Simulation summary

| Compound | Symmetry | Method | Shear modulus [GPa] | Young's modulus [GPa] |
|---|---|---|---|---|
| Sb(BF₄)F₄ | P2₁/c | r2SCAN+rVV10 | 10 | 23 |
| Sr₆Ga₇O₁₆ | I-43d | r2SCAN meta-GGA | 38 | 100 |